Simulation summary

* BaCaCu2Zn2 [P-3m1]: r2SCAN lowest q = 0 optical phonon frequency ν_opt (minus sign if imaginary) 57.14 1/cm
* ZrWS2Te2 [P3m1], pressure: 4 GPa: rVV10 lowest q = 0 optical phonon frequency ν_opt (minus sign if imaginary) 29.21 1/cm
* C15 LaCo2 [Fd-3m]: MACE-MPA-0 (machine-learned potential) lowest q = 0 optical phonon frequency ν_opt (minus sign if imaginary) 63.34 1/cm
* 3C-silicon carbide, (111) biaxial strain, ε∥ = +1%, ε⊥ = 0: CAM-B3LYP lowest q = 0 optical phonon frequency ν_opt (minus sign if imaginary) 797.5 1/cm